Simulation summary

Compound  Symmetry  System  Functional  Remark  Result
MnNiF6  R-3  -  PBEsol  doubtful  harmonic mean of the directional hole effective masses 8.076 m_e
copper(II) metavanadate  P-1, No. 2  uniaxially strained by +1% along [001]  HSE06  -  calculated band gap 3.52 eV
K4CdZnSn2  C2/m  -  PBEsol  -  density ρ 3.380 g/cc; average distance from each atom to its closest neighbor 3.148 Å; unit-cell parameter a 8.331 Å; lattice parameter b 10.77 Å; lattice parameter c 6.262 Å; β angle of the conventional unit cell 91.21 degrees
Pt7Nb6  R-3m, No. 166  -  r2SCAN+rVV10  -  DOS near E_F (about ±0.4 eV) 0.811 states/eV per atom